{"compound": "Si₃₀B₈O₇₂ glass (a borosilicate with cation ratio B:Si = 4:15)", "system": "reaction B-O + H2O → B-OH + H-O of one molecule with one B-O bond, at one 1.36 Å bond picked as typical, with the attacked B bonded to 3 O, and the leaving O to 1 B and 1 Si at an angle of 150° to the bond", "method": "PBE0-D3(BJ) on r2SCAN+rVV10 geometries", "remark": "the glass is a bond-switching model", "computed gap of the cell at Γ (before the molecule comes) [eV]": 8.24, "computed gap of the cell at Γ (with the molecule beside it, before it reacts) [eV]": 8.01, "computed gap of the cell at Γ (at the transition state) [eV]": 8.09, "computed gap of the cell at Γ (in the product) [eV]": 8.28}
{"compound": "FSG (SiOF) with 7 at.% F (modeled as Si₃₆F₈O₆₈)", "system": "reaction Si-F + NH3 → Si-NH2 + HF of one molecule with one Si-F bond, at one 1.58 Å bond picked as typical, with the attacked Si bonded to F at 1.58, O at 1.60, O at 1.62 and O at 1.62 Å, and the leaving F to 1 Si", "method": "PBE0-D3(BJ) on r2SCAN+rVV10 geometries", "remark": "the glass is a bond-switching model", "computed gap of the cell at Γ (before the molecule comes) [eV]": 8.41, "computed gap of the cell at Γ (with the molecule beside it, before it reacts) [eV]": 6.64, "computed gap of the cell at Γ (at the transition state) [eV]": 7.98, "computed gap of the cell at Γ (in the product) [eV]": 6.78}
{"compound": "H-containing amorphous SiOCN (11 at.% H, simulated as Si₄₀O₄₀N₁₈C₁₀H₁₄)", "system": "reaction Si-C + HF → Si-F + H-C of one molecule with one Si-C bond, at one 1.86 Å bond picked as typical, with the attacked Si bonded to 2 O, 1 N and 1 C, and the leaving C to 2 H and 2 Si at angles of 109°, 110° and 112° to the bond", "method": "PBE0-D3(BJ) on r2SCAN+rVV10 geometries", "remark": "the glass is a bond-switching model", "computed gap of the cell at Γ (before the molecule comes) [eV]": 6.46, "computed gap of the cell at Γ (with the molecule beside it, before it reacts) [eV]": 6.47, "computed gap of the cell at Γ (at the transition state) [eV]": 6.46, "computed gap of the cell at Γ (in the product) [eV]": 6.49}
{"compound": "Si₂N₂O (amorphous)", "system": "reaction Si-O + NH3 → Si-NH2 + H-O of one molecule with one Si-O bond, at one 1.63 Å bond picked for a low transition state, with the attacked Si bonded to 3 O and 1 N, and the leaving O to 2 Si at an angle of 122° to the bond", "method": "PBE0-D3(BJ) on r2SCAN+rVV10 geometries", "remark": "a learned potential made the glass; the attacked bond doesn't fully break", "computed gap of the cell at Γ (at the transition state) [eV]": 5.94, "computed gap of the cell at Γ (in the product) [eV]": 5.87}
{"compound": "amorphous Si₂₈B₆P₄O₇₅ (BPSG, 3 B : 2 P : 14 Si)", "system": "reaction P-O + H2O → P-OH + H-O of one molecule with one P-O bond, at one 1.58 Å bond picked for a low transition state, with the attacked P bonded to 4 O, and the leaving O to 1 P and 1 Si at an angle of 131° to the bond", "method": "PBE0-D3(BJ) on r2SCAN+rVV10 geometries", "remark": "the glass is a bond-switching model", "computed gap of the cell at Γ (before the molecule comes) [eV]": 7.73, "computed gap of the cell at Γ (with the molecule beside it, before it reacts) [eV]": 7.74, "computed gap of the cell at Γ (in the product) [eV]": 7.83}
{"compound": "Si₄O₅N₂ (amorphous)", "system": "reaction Si-N + H2O → Si-OH + H-N of one molecule with one Si-N bond, at one 1.76 Å bond picked as typical, with the attacked Si bonded to 3 O and 1 N, and the leaving N to 3 Si at angles of 111° and 119° to the bond", "method": "PBE0-D3(BJ) on r2SCAN+rVV10 geometries", "remark": "a learned potential made the glass", "computed gap of the cell at Γ (before the molecule comes) [eV]": 5.80, "computed gap of the cell at Γ (with the molecule beside it, before it reacts) [eV]": 5.82, "computed gap of the cell at Γ (in the product) [eV]": 5.76}
{"compound": "non-crystalline SiC hydrogenated to 42 at.% H (cell formula Si₄₀C₄₄H₆₀)", "system": "reaction Si-C + HF → Si-F + H-C of one molecule with one Si-C bond, at one 1.95 Å bond picked as typical, with the attacked Si bonded to 1 H and 3 C, and the leaving C to 4 Si at angles of 108°, 109° and 110° to the bond", "method": "PBE0-D3(BJ) on r2SCAN+rVV10 geometries", "remark": "the glass is a bond-switching model; the highest of 2 saddles; a higher saddle may lie on the way", "computed gap of the cell at Γ (at the transition state) [eV]": 4.30}
{"compound": "Si₄₄N₆₂H₂₆ model of a-SiN:H with 20% hydrogen content", "system": "reaction Si-N + HF → Si-F + H-N of one molecule with one Si-N bond, at one 1.78 Å bond picked for a low transition state, with the attacked Si bonded to 4 N, and the leaving N to 1 H and 2 Si at angles of 112° and 133° to the bond", "method": "PBE0-D3(BJ) on r2SCAN+rVV10 geometries", "remark": "the glass is a bond-switching model", "computed gap of the cell at Γ (before the molecule comes) [eV]": 5.71, "computed gap of the cell at Γ (with the molecule beside it, before it reacts) [eV]": 5.80}
{"compound": "organosilicate glass (SiCOH) with CH3/Si = 2/3 (Si₂₇C₁₈O₄₅H₅₄ model)", "system": "reaction Si-O + CH3OH → Si-OCH3 + H-O of one molecule with one Si-O bond, at one 1.62 Å bond picked as typical, with the attacked Si bonded to 4 O, and the leaving O to 2 Si at an angle of 139° to the bond", "method": "PBE0-D3(BJ) on r2SCAN+rVV10 geometries", "remark": "the glass is a bond-switching model", "computed gap of the cell at Γ (before the molecule comes) [eV]": 7.97, "computed gap of the cell at Γ (with the molecule beside it, before it reacts) [eV]": 7.18, "computed gap of the cell at Γ (at the transition state) [eV]": 7.68, "computed gap of the cell at Γ (in the product) [eV]": 7.86}
{"compound": "hydrogenated amorphous silicon (a-Si:H) containing 10% hydrogen (H₁₂Si₁₀₈ supercell)", "system": "reaction Si-H + HF → Si-F + H2 of one molecule with one Si-H bond, at one 1.49 Å bond picked for a low transition state, with the attacked Si bonded to H at 1.49, H at 1.49, Si at 2.30 and Si at 2.30 Å, and the leaving H to Si at 1.49 Å, the 1st of 2 such", "method": "PBE0-D3(BJ) on r2SCAN+rVV10 geometries", "remark": "a learned potential made the glass", "computed gap of the cell at Γ (before the molecule comes) [eV]": 2.33, "computed gap of the cell at Γ (with the molecule beside it, before it reacts) [eV]": 2.33, "computed gap of the cell at Γ (in the product) [eV]": 2.32}
{"compound": "Hf₂Si₂O₅N₂ (amorphous)", "system": "reaction Si-O + HF → Si-F + H-O of one molecule with one Si-O bond, at one 1.62 Å bond picked for a low transition state, with the attacked Si bonded to 3 O and 1 N, and the leaving O to 2 Si at an angle of 132° to the bond", "method": "PBE0-D3(BJ) on r2SCAN+rVV10 geometries", "remark": "a learned potential made the glass; the molecule splits at another bond first; the attacked bond doesn't fully break", "computed gap of the cell at Γ (in the product) [eV]": 5.13}
{"compound": "organosilicate glass (SiCOH) with 25% of its bridges as Si-CH₂-Si (Si₃₂C₁₆O₄₈H₃₂ model)", "system": "reaction Si-C + HF → Si-F + H-C of one molecule with one Si-C bond, at one 1.87 Å bond picked for a low product, with the attacked Si bonded to 2 O and 2 C, and the leaving C to 2 H and 2 Si at angles of 107°, 111° and 116° to the bond", "method": "PBE0-D3(BJ) on r2SCAN+rVV10 geometries", "remark": "the glass is a bond-switching model", "computed gap of the cell at Γ (before the molecule comes) [eV]": 7.13, "computed gap of the cell at Γ (with the molecule beside it, before it reacts) [eV]": 7.24, "computed gap of the cell at Γ (at the transition state) [eV]": 7.26, "computed gap of the cell at Γ (in the product) [eV]": 7.38}
{"compound": "Si₃₆N₂₂C₂₈H₅₄ model of a-SiCN:H at 39 at% H", "system": "reaction Si-N + H2O → Si-OH + H-N of one molecule with one Si-N bond, at one 1.79 Å bond picked for a low product, with the attacked Si bonded to 4 N, and the leaving N to 3 Si at angles of 112° and 127° to the bond", "method": "PBE0-D3(BJ) on r2SCAN+rVV10 geometries", "remark": "the glass is a bond-switching model", "computed gap of the cell at Γ (before the molecule comes) [eV]": 5.46, "computed gap of the cell at Γ (with the molecule beside it, before it reacts) [eV]": 5.34, "computed gap of the cell at Γ (at the transition state) [eV]": 5.47, "computed gap of the cell at Γ (in the product) [eV]": 5.45}
{"compound": "TiO₂ (amorphous)", "system": "reaction Ti-O + H2O → Ti-OH + H-O of one molecule with one Ti-O bond, at one 2.02 Å bond picked as typical, with the attacked Ti bonded to 6 O, and the leaving O to 3 Ti at angles of 101° and 138° to the bond", "method": "PBE0-D3(BJ) on r2SCAN+rVV10 geometries", "remark": "a learned potential made the glass; the attacked bond doesn't fully break; a higher saddle may lie on the way", "computed gap of the cell at Γ (at the transition state) [eV]": 4.86}
{"compound": "HfO₂ (amorphous)", "system": "reaction Hf-O + HBr → Hf-Br + H-O of one molecule with one Hf-O bond, at one 2.08 Å bond picked for a low product, with the attacked Hf bonded to 6 O, and the leaving O to 3 Hf at angles of 111° and 139° to the bond", "method": "PBE0-D3(BJ) on r2SCAN+rVV10 geometries", "remark": "a learned potential made the glass", "computed gap of the cell at Γ (before the molecule comes) [eV]": 6.44}
{"compound": "amorphous Na2Si2O5", "system": "reaction Si-O + H2O → Si-OH + H-O of one molecule with one Si-O bond, at one 1.63 Å bond picked as typical, with the attacked Si bonded to 4 O, and the leaving O to 2 Si and 1 Na at angles of 117° and 122° to the bond", "method": "PBE0-D3(BJ) on r2SCAN+rVV10 geometries", "remark": "a learned potential made the glass; the highest of 2 saddles; a higher saddle may lie on the way", "computed gap of the cell at Γ (at the transition state) [eV]": 5.85}